Computed values

| Compound | Space group | Method | Result |
|---|---|---|---|
| La-Ni-Sn compound LaNiSn$_2$ | Cmcm | PBEsol+DMFT | largest lasting moment of a d shell in the paramagnet 0.058 μB; largest instantaneous moment of a d shell 0.954 μB; mass enhancement of the quasiparticles 1.125 |
| Xe | Im$\bar{3}$m | r²SCAN+D3(BJ) | volume 62.7 Å³ per atom |